Simulation summary

Compound, Case, Theory, Remark, Result
4H hexagonal LaYO3, "stress-free, space group Cc", HSE06 on r2SCAN+rVV10 geometries, not checked against measurements; the 4H hexagonal cell is probably only metastable; the 4H hexagonal cell is partly reconstructed; the 4H hexagonal cell's phonons weren't tested, calculated energy band gap 4.86 eV
"single Ti atom on free-standing ML 1H-WS2 with an in-plane S divacancy, both vacancies in the top face at adjacent sites", adsorbed from below, r2SCAN+rVV10, this method missed its lab check, z (mid-plane of the sheet = 0) -3.06 Å
bare NiAl(110), "surface Al atom (bonded to 6 Ni and 4 Al, and to O of the adsorbate; 0.1 Å above the adsorbate-free surface's top heavy atom) beside intact adsorbed NO, coverage 1.08 per nm²", r2SCAN ΔSCF on r2SCAN+rVV10 geometries, "its lab check passed, but had no case like this", XPS chemical shift of Al 2p3/2 from the substrate component 0.63 eV; initial-state component of the Al 2p3/2 binding energy shift with respect to the substrate line 0.58 eV; final-state relaxation term in BE(Al 2p3/2) − BE(substrate Al 2p3/2) 0.05 eV
tBuCOOH adsorbed on bare Co(0001), "coverage 1.19 per nm², intact", r2SCAN+rVV10, -, shortest bond length between an O atom of the adsorbate and an Co atom of the surface 2.07 Å; largest change in C-O bond length on adsorption -0.051 Å; largest change in O-H bond length on adsorption 0.034 Å; largest Δd(C-C) on adsorption -0.015 Å
P42/mnm SnO2 with [As_Sn] = 1.7×10²¹ cm⁻³ (6.25% of Sn sites), "neutral dopants arranged periodically, fixed undoped r2SCAN cell, without spin-orbit interaction", LAK on r2SCAN geometries, the same calculation in HSE06 missed its lab check; the Fermi level is uncertain, E_F relative to the VB edge 2.985 eV; shift of the absorption edge to higher energy 1.032 eV
TMS-functionalized α-cristobalite SiO2(101) with 2.4 O-TMS and 2.4 OH per nm², "Cl atom (bonded to Zr; accepting an H bond from O; one of 4 alike) of intact adsorbed ZrCl4, coverage 0.61 × 10¹⁴ cm⁻²", r2SCAN ΔSCF on r2SCAN+rVV10 geometries, "its lab check passed, but had no case like this; one of several forms of this termination", "Cl 2p3/2 BE (vs. E_vac of the adsorbate-free surface, one-point calibration to experiment) 204.04 eV"
"single Pd atom on free-standing ML 1H-WSe2 with an in-plane Se divacancy, both vacancies in the top face at adjacent sites", at the saddle point for penetration through the sheet, r2SCAN+rVV10, -, "z (mid-plane of the sheet = 0) -1.61 Å; Bader effective charge of Pd, positive for electron loss -0.17 e; Hirshfeld-partitioned spin magnetization on Pd 0.07 Bohr magnetons; total spin magnetic moment 0 Bohr magnetons; shortest Pd-Se distance 2.33 Å; shortest Pd-W distance 2.52 Å"
"hydrogen interstitial (H_i) in low-density amorphous InGaZnO4, density 5.53 g/cc", avg. over sites, HISS + transition-state theory with r2SCAN prefactors, a learned potential made the glass; not checked against measurements; in r2SCAN it would probably ionise first at some sites, "log10 of the hop rate (s⁻¹) for the lowest-barrier H jump between metal atoms, charge state -1, 100 °C -0.4; log10 of the hop rate (s⁻¹) for the lowest-barrier H jump between metal atoms, charge state -1, 250 °C 3.5; log10 of the hop rate (s⁻¹) for the lowest-barrier H jump between metal atoms, charge state -1, 400 °C 5.6"